Calculated properties

compound, case, method, shortest center-to-ligand Y-Cl distance [Å], longest Y–Cl distance from the central atom to a ligand [Å], interatomic distance d(Y-O) [Å], angle between two Y–Cl bonds [°], minimum Cl-Y-O angle [°], maximum Cl–Y–O valence angle [°]
gaseous YCl2(OSiMe3)⁺, "doublet, cation of: dichloro(trimethylsiloxo)yttrium", ωB97X-D3(BJ), 2.402, 2.419, 2.082, 114, 100, 104